First-principles data

We ran PBEsol on an isolated Cu adatom on Au(100) (remark: the same calculation in r2SCAN+rVV10 missed its lab check on metal adatoms) and found that its atomic adsorption energy with respect to the isolated atom (negative means binding) is -3.592 eV. We ran r²SCAN+rVV10 on a C atom (in C5H2F6O2; bonded to O and 2 C) of reacted hexafluoroacetylacetone (enol) (inserted into a surface Ge-Si bond) on OH/H-terminated Si$_{0.5}$Ge$_{0.5}$(100) (OH on Si and H on Ge of each dimer, alternating sides along the row) (coverage 0.82 per nm²) (remark: one random arrangement of the alloy; other products may be lower) and found that its d(C–O) is 1.34 angstrom, its minimum C–C bond length is 1.34 angstrom, its longest C-C bond distance is 1.51 angstrom and its Δz above the uppermost heavy atom of the adsorbate-free surface is 1.7 angstrom. We ran RPBE//rev-vdW-DF2 on the dissociation of adsorbed HCOOH into COOH* and H* on Ru(0001) bearing 1.3 2,4-dimethylpentadienyl per nm² (1.59 nm² cell, dmpd: 2,4-dimethylpentadienyl) (remark: the saddle has no imaginary mode on a rigid slab) and found that its intrinsic activation energy of the surface step, from the adsorbed reactant is 0.54 eV and its reverse activation barrier from the separately adsorbed products is 1.13 eV. When a surface Al atom (bonded to 3 N, and to I of the adsorbate; level with the adsorbate-free surface's top heavy atom) beside reacted SiH2I2 (split into H2ISi (on Al and N) and I (on Al)) on bare AlN(10-10) (coverage 1.08 per nm²) is calculated with HSE06 ΔSCF on r²SCAN+rVV10 geometries (remark: its lab check passed, but had no case like this; other products may be lower), the Al 2p3/2 relative binding energy (substrate line set to zero) is 1.22 eV. When interstitial Cl in rock-salt PbSe in Fm-3m (with the pure elements as reservoirs) is calculated with HSE06 (remark: a lower state may be missing; not checked against measurements), the defect formation energy with E$_F$ halfway between the VBM and CBM is 1.08 eV, the lowest-formation-energy charge state at midgap is -1 e and the ΔE$_f$(q = -1) with the Fermi energy at the VBM is 1.44 eV. We ran HSE06 on r²SCAN geometries on an In atom (bonded to 5 O at 2.09 to 2.18 Å) in In-Ga-Zn oxide (amorphous, 10:1:1 metal atomic ratio) (defect-free, quenched sample 5) (remark: such values missed their lab check, which had only other elements; a learned potential made the glass) and found that its ¹¹⁵In C_Q is 169 MHz. We ran r²SCAN+rVV10 on adsorption structure of BCl$_3$ on bare, non-hydroxylated m-WO$_3$(001) (coverage 0.92 per nm², intact) (remark: not checked against measurements) and found that its E$_{ad}$ (negative values indicate attraction to the surface) is -1.07 eV. We ran r²SCAN molecular dynamics on one impact of a neutral 50 eV Ar atom on bare Mo(110) slab (incident along the normal, aimed at a point 0.1 Å from the highest Mo atom, on a line that passes 0.10 Å from Mo at the top and 1.47 Å from Mo 2.1 Å below the top, slab at 0 K) (remark: one trajectory, not a mean) and found that its maximum depth d$_{max}$ of Ar below the topmost host atom (negative above it) is -1.20 angstrom, its minimum projectile–Mo separation during the impact is 1.34 angstrom and its highest single-atom molybdenum recoil energy in the target is 34.86 eV. When the reaction Cu(CH$_3$CH(CH$_3$)NC(CH$_3$)NC(CH$_3$)CH$_3$)* → Cu* + CH$_3$CH(CH$_3$)NC(CH$_3$)NC(CH$_3$)CH$_3$* on Al/Cu-terminated θ-CuAl$_2$(101) is calculated with RPBE//rev-vdW-DF2 (remark: this method puts whole depositions too far uphill), the ΔE$_{rxn}$ (species adsorbed separately) is -0.12 eV. When the reaction Ru(EtCp)2* → Ru(cyclo[C(CHCH3)CHCHCHCH])(EtCp)* + H* on Al-terminated RuAl(100) precovered with 1.2 (EtCp) per nm² (1.61 nm² cell) is calculated with rev-vdW-DF2 (remark: the layer rearranges into a higher form than its reference, and a lower one may exist; the search may have missed a lower arrangement of the layer), the stretched C-H bond length in the TS geometry (bond breaking) is 1.55 angstrom, the absolute value of the transition-state imaginary frequency, frozen slab is 1296 cm-1, the net Bader charge on the adsorbate in the activated complex is -0.67 e and the ZPE correction to E$_a$,fwd is -0.18 eV. When an O vacancy with added 2 H near the interface of orthorhombic Hf0.5Zr0.5O2(100) on amorphous Al2O3 (0.7 Å into the amorphous Al2O3 from interface 1) is calculated with HISS (remark: one site in one model; shallow levels aren't counted; the passivant doesn't stay bonded at the defect), the thermodynamically stable charge state at E$_F$ = E$_{VBM}$ of orthorhombic Hf$_{0.5}$Zr$_{0.5}$O$_2$ is 4 e and the stable charge state with the Fermi level at the CBM of orthorhombic Hf$_{0.5}$Zr$_{0.5}$O$_2$ is 0.00 e. When an ordered monolayer of the thiol C18H38S (R-SH → RS* + H*, R = octadecyl, H* on a surface anion) on bare monoclinic ZrO2(001) (2.48 molecules per nm², 2 per cell) is calculated with optB88-vdW on rev-vdW-DF2 geometries (remark: this kind of calculation missed its lab check; such changes were mostly too negative; the surface may rebuild to a lower form; includes a rearrangement of the surface), the ΔΦ (vacuum level shift, no band bending) is -0.58 eV.